Calculated properties

PtCs2H6 (Fm-3m, no. 225); hybrid DFT (HSE06); a: 9.002 Å; theoretical density: 4.251 g/cm³; mean nearest-neighbour (NN) spacing: 1.996 Å [measured: a = 8.95 Å]
TiZr2HfO8 (P-42m, no. 111), +1% isotropic strain within the (100) plane; DFT (PBEsol); lowest optical-branch frequency at the BZ center (negative for an imaginary mode): 109.5 cm-1; relative permittivity εr (electronic contribution, averaged over directions): 5.747; directionally averaged long-wavelength refractive index: 2.397
AlGa2P2As (P-3m1, no. 164), at 3 GPa; hybrid DFT (HSE06); volume per atom: 16.7 A^3/atom
LuNaCs2F6 (Fm-3m, no. 225); DFT (r2SCAN); volume per atom: 18.0 A^3/atom